DFT results

Sc4SbAsS2 [R-3m], 2 + 2 superlattice | rMS-RPBEl | electronic DOS in a window of about ±0.4 eV centered on the Fermi energy: 0.399 states/eV per atom
Zr2Ta2SeSTe6 [P3m1], 2 + 2 superlattice | r²SCAN+D3(BJ) | electronic DOS in a window of about ±0.4 eV centered on the Fermi energy: 0.417 states/eV per atom
Hf2NiCu3Ga2 [P3m1] | OFR2 | electronic DOS in a window of about ±0.4 eV centered on the Fermi energy: 0.441 states/eV per atom
TaNbIr6 [P-3m1], 2 + 2 superlattice | DFT (PBEsol) | electronic DOS in a window of about ±0.4 eV centered on the Fermi energy: 0.410 states/eV per atom
Ti2Co2SiGe [P21/m], 2 + 2 superlattice | DFT (PBEsol) | electronic DOS in a window of about ±0.4 eV centered on the Fermi energy: 0.769 states/eV per atom
AuCd-type NbPt | revTPSS | electronic DOS in a window of about ±0.4 eV centered on the Fermi energy: 0.818 states/eV per atom
AlGaTe2 [P4/mmm], 1 + 1 superlattice | r2SCAN meta-GGA | electronic DOS in a window of about ±0.4 eV centered on the Fermi energy: 0.379 states/eV per atom
Hf2ZrScNb4 [Cmm2], 2 + 2 superlattice | DFT (PBEsol) | electronic DOS in a window of about ±0.4 eV centered on the Fermi energy: 1.457 states/eV per atom
V3Cr3Sn2 [R32], 1 + 1 superlattice | r2SCAN meta-GGA | electronic DOS in a window of about ±0.4 eV centered on the Fermi energy: 0.669 states/eV per atom
TiNb [P-6m2], 1 + 1 superlattice | HSE06 hybrid DFT | electronic DOS in a window of about ±0.4 eV centered on the Fermi energy: 0.955 states/eV per atom
A15 Ta3Au [Pm-3n] | SCAN | electronic DOS in a window of about ±0.4 eV centered on the Fermi energy: 1.091 states/eV per atom
La2Rh2B2CN [P4mm], 1 + 1 superlattice | SCAN | electronic DOS in a window of about ±0.4 eV centered on the Fermi energy: 0.306 states/eV per atom
TaWRh4Ni2 [Amm2], 3 + 3 superlattice | DFT (PBEsol) | electronic DOS in a window of about ±0.4 eV centered on the Fermi energy: 0.643 states/eV per atom
Nb2SnSiAs2 [P21/m], 2 + 2 superlattice | DFT (PBEsol) | electronic DOS in a window of about ±0.4 eV centered on the Fermi energy: 0.306 states/eV per atom
CoNiGa2 [P4/mmm], 4 + 4 superlattice | WC | electronic DOS in a window of about ±0.4 eV centered on the Fermi energy: 0.540 states/eV per atom
PdTeSe [P3m1], 1 + 1 superlattice | HSEsol | electronic DOS in a window of about ±0.4 eV centered on the Fermi energy: 0.344 states/eV per atom
VZnAlGa [I-4m2], 1 + 1 superlattice | WC | electronic DOS in a window of about ±0.4 eV centered on the Fermi energy: 0.600 states/eV per atom
ScTe [P63/mmc] | DFT-LDA | electronic DOS in a window of about ±0.4 eV centered on the Fermi energy: 0.688 states/eV per atom
In4SeS [R3m], 1 + 1 superlattice | HSE06 hybrid DFT | electronic DOS in a window of about ±0.4 eV centered on the Fermi energy: 0.284 states/eV per atom
Ga2B2N3Sb [R3m] | rev-vdW-DF2 | electronic DOS in a window of about ±0.4 eV centered on the Fermi energy: 0.108 states/eV per atom
MnFeB [P4/mbm], 1 + 1 superlattice | DFT (PBEsol) | electronic DOS in a window of about ±0.4 eV centered on the Fermi energy: 1.011 states/eV per atom | electron spin polarization in an energy window around E_F: 9.52 % | largest local spin magnetic moment μ_spin: 1.160 Bohr magnetons
BaAg2ZnGe [Imm2] | r2SCAN meta-GGA | electronic DOS in a window of about ±0.4 eV centered on the Fermi energy: 0.330 states/eV per atom
CoAgPtNiAl4 [Pmmm], 1 + 1 superlattice | HSE06 hybrid DFT | electronic DOS in a window of about ±0.4 eV centered on the Fermi energy: 0.223 states/eV per atom | electron spin polarization in an energy window around E_F: -11.52 % | largest local spin magnetic moment μ_spin: 1.483 Bohr magnetons
MgTaPtAu [P4mm], 1 + 1 superlattice | OFR2 | electronic DOS in a window of about ±0.4 eV centered on the Fermi energy: 0.533 states/eV per atom
Ti4Ga2GeC [P-6m2], 2 + 2 superlattice | r2SCAN meta-GGA | electronic DOS in a window of about ±0.4 eV centered on the Fermi energy: 0.611 states/eV per atom
FeRuSi4 [P4/mmm], 1 + 1 superlattice | DFT-LDA | electronic DOS in a window of about ±0.4 eV centered on the Fermi energy: 0.348 states/eV per atom
TaAl2 [Pnma] | HSE06 hybrid DFT | electronic DOS in a window of about ±0.4 eV centered on the Fermi energy: 0.302 states/eV per atom
Ge2SnPbC2 [Imm2], 1 + 1 superlattice | DFT-LDA (remark: doubtful: the cells may differ in a second way, such as a distortion that only some of them made, so their differences needn't come from the stated change) | electronic DOS in a window of about ±0.4 eV centered on the Fermi energy: 0.276 states/eV per atom
Hf2Zr2C [P4/mmm], 1 + 1 superlattice | WC | electronic DOS in a window of about ±0.4 eV centered on the Fermi energy: 1.102 states/eV per atom
NiPtAu2Ag4 [Pm], 1 + 1 superlattice | r²SCAN+rVV10 | electronic DOS in a window of about ±0.4 eV centered on the Fermi energy: 0.528 states/eV per atom
Co4Ag2AlSn [P4/mmm], 1 + 1 superlattice | DFT (PBEsol) | electronic DOS in a window of about ±0.4 eV centered on the Fermi energy: 0.986 states/eV per atom | electron spin polarization in an energy window around E_F: -45.72 % | largest local spin magnetic moment μ_spin: 1.004 Bohr magnetons | magnetocrystalline anisotropy energy E_MCA (positive favors an easy axis): 0.038 meV atom⁻¹ | MAE density (easy axis if positive): 0.464 MJ/m³ | m_L (most magnetic element): 0.063 Bohr magnetons
Mg2Pd3Au3 [P21/m], 2 + 2 superlattice | DFT-LDA | electronic DOS in a window of about ±0.4 eV centered on the Fermi energy: 0.372 states/eV per atom